Computed values

Compound & Space group & Case & Method & Remark & Result \\
\hline
TlSbO3 & R-3, #148 & neutral vacancy on the Tl sublattice, supercell size: 30 atoms & DFT-r2SCAN & - & mean outward shift of the defect site's first shell of neighbours 0.031 Å; largest shift of a host atom 0.118 Å \\
B2NP & Pmn2_1, #31 & - & MS0 & - & hole mass (harmonic mean over directions) 0.391 m_e \\
Mo4C3Si & Pmm2 & B substituting for C (site 2 of 3), 8.33% B & DFT-r2SCAN & - & density of states within about 0.4 eV of the Fermi level 0.384 states/eV per atom \\
AcHO2 & P21/m & (100) surface, 13.0 Å film & DFT-PBEsol & - & calculated band gap 2.94 eV \\
InNiRuZr(1 1 0) surface & F-43m, #216 & thickness t = 6.7 Å & HSE12s & - & work function 4.21 eV \\
SbS2 & - & Bi substitutional on S (next to 1 Sb) in a sheet, 1 in every 20 substituted & DFT-HSE06 & - & net spin moment of the cell 1 μB; largest spin moment on one atom 0.183 μB \\
ZrTi3Ge2 & I4mm & - & DFT-r2SCAN & - & formation energy -0.70 eV per atom \\
Au3RhCa4 & R-3m, #166 & - & WC & - & density of states within about 0.4 eV of the Fermi level 0.476 states/eV per atom \\
Al3CuNi & P3m1, #156 & neutral Cu-on-Ni antisite defect, supercell size: 30 atoms & DFT-r2SCAN & - & density of states within about 0.4 eV of the Fermi level 0.200 states/eV per atom \\
TaSi6C7 & R3m & N substituting for C (site 2 of 7), 4.76% N & DFT-HSE06 & doubtful: the average over energy may be far from the value at the Fermi level itself, and can even change the other way & density of states within about 0.4 eV of the Fermi level 0.079 states/eV per atom \\
Sn2CdZnAs4 & I-4, #82 & - & MACE-MPA-0 (machine-learned potential) & - & shear modulus (Hill average) 18.96 GPa; Young's modulus (Hill average) 50.93 GPa; highest zone-centre vibration of the computed cell 217.1 cm⁻¹; energy of mixing from CdSnAs2 and ZnSnAs2 in the I-42d structure 4.667 meV/atom; Poisson's ratio (Hill average) 0.343; longitudinal speed of sound in a polycrystal 3.854 km/s \\
WB & C2/c, #15 & Ir substitutional on W, 1 in every 14 substituted & DFT-r2SCAN & - & substitution energy 1.45 eV \\
Hf2N(0 0 1) surface & Pnnm, #58 & thickness t = 9.6 Å & DFT-r2SCAN & - & work function 3.27 eV \\
Zn3CdSe3Te & P3m1, #156 & - & DFT-r2SCAN & - & volume 25.6 Å³ per atom \\
InGa2As3 & Pmm2 & - & DFT-r2SCAN & - & lattice constant a 4.107 Å; lattice constant b 12.35 Å; lattice constant c 5.818 Å \\
Al5GaSrBa4 & P-6m2, #187 & neutral vacancy on the Ba sublattice (16-fold site), supercell size: 44 atoms, reference: pure elements & DFT-HSE06 & doubtful: it includes the strain energy of another functional's geometry & formation energy 1.48 eV \\
Ni4IrSc5(1 1 0) surface & P4/mmm, #123 & thickness t = 6.6 Å & DFT-HSE06 & doubtful & density of states within about 0.2 eV of the Fermi level 0.558 states/eV per atom \\
Hf2IrAl3 & R-3m & neutral Hf-on-Al antisite, 24-atom cell & optB88-vdW & - & density of states within about 0.4 eV of the Fermi level 0.710 states/eV per atom \\
MoVNb2(1 1 0) surface & Fm-3m, #225 & thickness t = 4.5 Å & BLYP & - & density of states within about 0.2 eV of the Fermi level 1.629 states/eV per atom \\
IrSiTe(0 1 0) surface & P2_1/c, #14 & thickness t = 6.3 Å & HSEsol & - & electron affinity 4.68 eV \\
Al4CuRu4Nb(0 1 0) surface & Amm2, #38 & thickness t = 6.3 Å & BEEF-vdW & - & density of states within about 0.2 eV of the Fermi level 0.529 states/eV per atom \\
orthorhombic CaZrO3 & Pnma & C substituting for O (3-fold site), 1 in 24 & OFR2 & - & net spin moment of the cell 2 μB; largest spin moment on one atom 0.771 μB \\
BiTl2LaSe4 & P2/m, #10 & - & DFT-PBEsol & - & calculated widest gap near the Fermi level 0.361 eV; calculated gap between filled and empty levels 0.361 eV \\
CdCsAs & - & (100)-oriented film, ≈9-Å-thick layer with the outermost As substituted by P, indices in the ordered crystal's lattice basis & HISS & - & ionization potential 3.16 eV \\
V2GeO6 & C2/m, #12 & - & DFT-HSE06 & doubtful: it includes the strain energy of another functional's geometry & formation energy -2.22 eV per atom \\
SnMg4Sb(1 0 1) surface & P4/mmm, #123 & thickness t = 3.9 Å & DFT-HSE06 & - & calculated band gap 0.00 eV \\
In3Bi3Se8 & R-3m & Te substituting for Bi, 1 in 6 & DFT-r2SCAN & - & lattice constant a 8.487 Å; lattice constant c 20.44 Å; mean distance from the doped site to its 6 nearest neighbours 3.021 Å; change in volume per atom -0.413 % \\
Tl2LiSbCl6 & C2/m, #12 & - & DD-RSH-CAM & - & calculated widest gap near the Fermi level 4.716 eV; calculated gap between filled and empty levels 4.716 eV \\
IrRuO4 & Cmmm, #65 & - & optB86b-vdW & - & density of states within about 0.4 eV of the Fermi level 0.508 states/eV per atom \\
Ge2N2O & Cmc2_1, #36 & - & DD-r²SCANH & - & calculated widest gap near the Fermi level 5.595 eV; calculated gap between filled and empty levels 5.595 eV \\
Fe4Pt5 & I4/mmm & - & DFT-PBEsol & - & net magnetic moment 1.42 μB per atom \\
GdMnSb2O8 & P2 & - & HISS & - & net magnetic moment 0.92 μB per atom \\